Computed values

Task: estimate the DFT (r2SCAN) result for the (111) surface of Ca7GaIr16O48 (space group Cm).
Answer: γ_surf 0.87 J/m^2

Q: What does DFT (r2SCAN) give for the (100) surface of Ba8HfTi7O24 (space group I4mm)?
A: The γ_surf is 1.14 J/m^2.

Q: What does DFT (r2SCAN) give for a (110)-oriented surface of cubic Lu₃Ni₆Si₂ (space group #229) (spin polarization neglected)?
A: The γ_surf is 1.86 J/m^2.

Task: estimate the DFT (r2SCAN) result for a (100)-oriented surface of monoclinic Cu₂ZnSnTe₂Se₂ (space group #5).
Answer: γ_surf 0.31 J/m^2

Task: estimate the DFT (r2SCAN) result for a (211)-oriented surface of quadruple perovskite Cu₃Mn₄ThO₁₂.
Answer: γ_surf 1.56 J/m^2

Q: What does r²SCAN+rVV10 give for a (101̄)-oriented surface of monoclinic BiIn₇Se₂₀ (space group #8)?
A: The γ_surf is 0.15 J/m^2.

Task: estimate the DFT (r2SCAN) result for a (310)-oriented surface of cubic ScHfOs₂ (space group #225).
Answer: γ_surf 2.82 J/m^2

Task: estimate the DFT (r2SCAN) result for a (311)-oriented surface of cubic LiPt₂ (space group #227).
Answer: γ_surf 1.46 J/m^2

Task: estimate the DFT (r2SCAN) result for a (112̄6)-oriented surface of rhombohedral Ta₃MnFe₈ (space group #160).
Answer: γ_surf 2.78 J/m^2

Q: What does DFT (r2SCAN) give for a (001)-oriented surface of monoclinic silver dimolybdate (space group #14)?
A: The γ_surf is 0.39 J/m^2.

Task: estimate the r²SCAN+rVV10 result for a (102)-oriented surface of stannite-type Cu₂CdSiTe₄.
Answer: γ_surf 0.51 J/m^2

Q: What does r²SCAN+rVV10 give for a (103)-oriented surface of tetragonal Pb₄CrSn₁₁Te₁₆ (space group #139)?
A: The γ_surf is 0.37 J/m^2.

Task: estimate the DFT (r2SCAN) result for the (010) surface of ZrCuSi (space group Pnma).
Answer: γ_surf 2.12 J/m^2

Q: What does DFT (r2SCAN) give for a (112)-oriented surface of tetragonal TaNi₅Zn₂ (space group #139) (spin polarization neglected)?
A: The γ_surf is 2.39 J/m^2.

Q: What does DFT (r2SCAN) give for a (001)-oriented surface of tetragonal WGe₂ (tungsten digermanide) (space group #139)?
A: The γ_surf is 1.67 J/m^2.

Task: estimate the DFT (r2SCAN) result for the (010) surface of Li3WO4 (space group P2/c).
Answer: γ_surf 0.81 J/m^2